r2SCAN+D3(BJ)-ATM run on Br1 Ca2 F3 in Pn3̄m (remark: doubtful) finished: hole conductivity effective mass (directional harmonic mean) = 1.121 m_e
rMS-RPBEl run on Br5 In1 K2 in C2 finished: hole conductivity effective mass (directional harmonic mean) = 4.986 m_e
r2SCAN+rVV10 run on LiScSeTe in P3m1 finished: hole conductivity effective mass (directional harmonic mean) = 0.326 m_e
r²SCAN run on Mg2GeO4 in Fddd finished: hole conductivity effective mass (directional harmonic mean) = 1.514 m_e
r2SCAN+SOC run on As2 Cs2 Na3 Rb1 in R3̄m (remark: doubtful) finished: hole conductivity effective mass (directional harmonic mean) = 2.121 m_e
PBEsol run on Be2SrAs2 in P-3m1 finished: hole conductivity effective mass (directional harmonic mean) = 0.221 m_e, polycrystalline shear modulus in the Voigt-Reuss-Hill approximation = 41.53 GPa, Young's modulus (Voigt–Reuss–Hill average) = 104.2 GPa, elastic stiffness constant C11 = 147.2 GPa, elastic stiffness constant C12 = 27.80 GPa
AM05 run on Ge3Si7 in R3m finished: hole conductivity effective mass (directional harmonic mean) = 0.178 m_e
PBEsol run on Hf1 Li2 O6 W1 in R3̄ finished: hole conductivity effective mass (directional harmonic mean) = 1.833 m_e, polycrystalline shear modulus in the Voigt-Reuss-Hill approximation = 88.44 GPa, Young's modulus (Voigt–Reuss–Hill average) = 219.2 GPa, elastic stiffness constant C11 = 254.3 GPa, elastic stiffness constant C12 = 50.24 GPa